Crystal	Symmetry	Case	Functional	Remark	Result
Ca-doped monoclinic HfO$_2$ (P21/c) with Ca on 6.25% of cation sites and charge-compensating vacancies on 3.12% of O sites	-	clamped to the polar phase's (001) plane at -2% biaxial strain, in its own lowest orientation, one quasi-random Hf30Ca2O62 cell	DFT-PBEsol	not checked against measurements	mean static permittivity (at fixed strain) 17.0; static permittivity normal to the film (at fixed strain, with its long axis along the film's normal and its twofold axis in the film's plane) 15.0; mean optical permittivity 4.86; lowest principal static permittivity (at fixed strain) 14.7; middle principal static permittivity (at fixed strain) 17.8; highest principal static permittivity (at fixed strain) 18.4
N on O's site with added F near the interface of amorphous Al2O3 on amorphous InGaZnO4	-	0.2 Å into the amorphous InGaZnO4 from interface 1	HISS	one site in one model; a metastable level in HSE06; the glass itself may hold the carrier; includes a wider rearrangement of the stack; its depth differs with its charge; the same calculation in HSE06 missed its lab check	transition level above valence band of amorphous InGaZnO4 (+3/+2) 2.70 eV
Pd at the Σ13 (320)[001] symmetric tilt grain boundary in fcc Cu	-	one solute atom per 0.69 nm²	DFT-PBEsol	only its sign in r2SCAN was checked against measurements	Rice-Wang change in the work of separation per solute atom (negative if embrittling) (solute left where the cleavage finds it) 0.37 eV
bond-breaking step that turns adsorbed RhH(CO)$_2$ into adsorbed Rh(CO)$_2$ plus hydrogen adatom on Al/Rh-terminated RhAl(110)	-	-	r²SCAN+rVV10//rev-vdW-DF2	this method puts whole depositions too far uphill	reaction energy (each species adsorbed separately) -0.51 eV
O-covered Ir(111) (0.25 ML, fcc sites, 2×2)	-	surface O atom (bonded to 3 Ir, and to W of the adsorbate; 0.1 Å above the adsorbate-free surface's top heavy atom) beside reacted W(CO)6 (split into C4O4W (on Ir and O) and 2 × CO (on Ir)), coverage 0.98 per nm²	r²SCAN on r²SCAN+rVV10 geometries	other products may be lower	Bader charge of O (ground state) -0.92 e; Bader charge of O (with the core hole, counting its charge) -0.70 e
gas-phase dissociative ionization e⁻ + ScEtCl2 → ScEtCl⁺ (rearranged) + Cl + 2 e⁻	-	-	r²SCAN-D4//ωB97X-D3(BJ)	not checked against measurements	thermochemical threshold energy at 0 K 11.48 eV
beta1-Cu3Al	Fm-3m	(110) top surface, current along [1-10], single crystal with fully diffuse surfaces	r²SCAN + a Boltzmann size-effect model	not checked against measurements; its bulk resistivity comes from a calculation that missed its lab check; the phonons aren't converged; the lattice has imaginary phonons at 295 K in one or more functionals	square-wire resistivity at 295 K (5 nm wide) 20.2 μΩ cm; square-wire resistivity at 295 K (10 nm wide) 12.0 μΩ cm; square-wire resistivity at 295 K (20 nm wide) 7.92 μΩ cm
gas-phase reaction SiH3(NEtMe) → SiH2(NEtMe) + H	-	-	a collision-limit estimate on r²SCAN-D4//PBE0-D3(BJ)	not checked against measurements	log10 of an upper bound on the high-pressure rate constant in s⁻¹ (200 °C) -22.0; log10 of an upper bound on the high-pressure rate constant in s⁻¹ (300 °C) -15.2; log10 of an upper bound on the high-pressure rate constant in s⁻¹ (400 °C) -10.5
t-phase HfO$_2$ (space group P42/nmc) with 6.25 cation% Ti	-	clamped to the polar phase's (111) plane at +1% biaxial strain, in its own lowest orientation, one quasi-random Hf30Ti2O64 cell	DFT-r2SCAN	not checked against measurements; the tetragonal cell is distorted, and is tetragonal only on average	mean optical permittivity 4.78
a free-standing (-101) film of 8 cation layers cut from monoclinic (P21/c) HfO2	-	1×2 cell, bare	r²SCAN+rVV10	not checked against measurements	spacing between cation layers 1 and 2 (counted from the surface, mean of both faces) 1.782 Å; spacing between cation layers 2 and 3 (counted from the surface, mean of both faces) 1.949 Å; spacing between cation layers 3 and 4 (counted from the surface, mean of both faces) 1.983 Å; spacing between cation layers 4 and 5 (counted from the surface, mean of both faces) 1.941 Å
the reaction RuCp2(g) + Al(C2H5)3(g) → RuAl(s) + 2 CpH(g) + 3 C2H4(g) + 1/2 H2(g)	-	-	r²SCAN+rVV10//rev-vdW-DF2	this method missed its lab check, putting depositions too far uphill	electronic reaction energy 1.73 eV; reaction free energy with each gas at 1 bar (200 °C) -0.97 eV; reaction free energy with each gas at 1 bar (300 °C) -1.48 eV; reaction free energy with each gas at 1 bar (400 °C) -1.97 eV
amorphous multicomponent oxide with In, Ga and Zn cations in a mole ratio of 10:1:1	-	O atom (neighbours In at 2.01 Å (which has 5 O), Ga at 2.04 Å (5 O), In at 2.12 Å (6 O), In at 2.20 Å (5 O)), defect-free, quenched sample 3, 1 eV broadening, energy scale calibrated to ZnO's measured peak	LAK with a full core hole on r²SCAN geometries	such values missed their lab check; a learned potential made the glass	onset of the O K-edge absorption (where the cross-section reaches 0.25 Mb) 531.88 eV; centroid of the O K-edge absorption (over 528 to 548 eV) 538.95 eV; peak energy of the O K-edge absorption (1st of 2 peaks) 533.2 eV; peak energy of the O K-edge absorption (2nd of 2 peaks) 539.6 eV